DFT results

[PBEsol at r2SCAN's lattice] α-quartz SiO2 in P3221, As on Si's site next to C on O's site, charge 0, C1 symmetry, local vibrational mode: the 2nd highest of 2, an asymmetric Si-C-As stretch, in a phonon gap (remark: its lab check passed, but had no case like this; may lie within the host's longitudinal optical band): harmonic wavenumber = 886 1/cm